Calculated properties

[r²SCAN+rVV10] clean Si(100)-p(2×2) with buckled dimers, surface Si atom (bonded to 3 Si, and to Ga of the adsorbate; 0.4 Å below the adsorbate-free surface's top heavy atom) beside intact adsorbed GaCl3, areal coverage of 0.85 per square nanometer (remark: partly dissociated, with a bond stretched by over 18%; at best metastable, as a reacted form is lower): shortest bond length Si-Si = 2.34 Å, longest bond length Si-Si = 2.41 Å, bond length Si-Ga (to the adsorbate) = 2.40 Å